Q: What does SevenNet-l3i5 (machine-learned potential) give for CuIn2Se3Cl (Cm)?
A: The isotropic shear modulus μ (Hill approximation) is 10.91 GPa, the E_VRH is 28.23 GPa, the Poisson's ratio (Voigt–Reuss–Hill average) is 0.294, the isotropic aggregate VP is 2.836 km s⁻¹, the isotropic aggregate VS is 1.531 km s⁻¹ and the Debye characteristic temperature from elastic data is 165.9 K.

Q: What does PET-MAD-S 1.6+D3(BJ) (machine-learned potential) give for W2SnS4Se2 (Cm)?
A: The isotropic shear modulus μ (Hill approximation) is 30.52 GPa, the E_VRH is 75.43 GPa and the Poisson's ratio (Voigt–Reuss–Hill average) is 0.235.

Task: estimate the PET-OMat-S (machine-learned potential) result for Y3Ru2In (P4/mmm).
Answer: isotropic shear modulus μ (Hill approximation) 38.38 GPa, E_VRH 99.72 GPa, C11 155.7 GPa, C12 58.77 GPa, C13 49.83 GPa and C33 123.0 GPa

Q: What does PET-OMat-S (machine-learned potential) give for CrMnFeNi5 (Immm)?
A: The isotropic shear modulus μ (Hill approximation) is 91.04 GPa, the E_VRH is 233.4 GPa, the maximum zone-centre vibrational frequency of the computational cell is 290.5 cm^-1, the mixing energy relative to CrFe2Ni5 and CrMn2Ni5 in the I4/mmm structure is -2.209 meV/atom, the Poisson's ratio (Voigt–Reuss–Hill average) is 0.282 and the isotropic aggregate VP is 5.999 km s⁻¹.

Task: estimate the EAM (force field) result for Ni5Ag3 (Cmmm).
Answer: isotropic shear modulus μ (Hill approximation) 30.25 GPa, E_VRH 83.81 GPa, Poisson's ratio (Voigt–Reuss–Hill average) 0.386, isotropic aggregate VP 4.178 km s⁻¹, isotropic aggregate VS 1.804 km s⁻¹ and Debye characteristic temperature from elastic data 253.1 K

Task: estimate the MACE-MPA-0+D3(BJ) (machine-learned potential) result for CdZn6O7 (C2).
Answer: isotropic shear modulus μ (Hill approximation) 34.59 GPa, E_VRH 95.23 GPa and Poisson's ratio (Voigt–Reuss–Hill average) 0.377

Task: estimate the DFT (PBEsol) result for CdHg4S2Se3 (I-4m2).
Answer: isotropic shear modulus μ (Hill approximation) 15.03 GPa, E_VRH 41.32 GPa, C11 81.19 GPa, C12 35.18 GPa, C13 49.48 GPa and C33 64.63 GPa

Task: estimate the PET-OMat-S (machine-learned potential) result for CuCd2GaTe3S (Cm).
Answer: isotropic shear modulus μ (Hill approximation) 18.27 GPa, E_VRH 48.15 GPa, maximum zone-centre vibrational frequency of the computational cell 265.5 cm^-1, mixing energy relative to CuCd2GaTe4 and CuCd2GaS4 in the I-42m structure 19.97 meV/atom, Poisson's ratio (Voigt–Reuss–Hill average) 0.318 and isotropic aggregate VP 3.541 km s⁻¹